First-principles data

gaseous ScMe3, name: trimethylscandium by binary-encounter-Bethe (BEB) theory on G0W0 levels//ωB97X-D3(BJ) (remark: not checked against measurements) → maximum total electron ionization cross section σ$_{max}$ 14.9 Å², incident electron energy at maximum ionization cross section 68 eV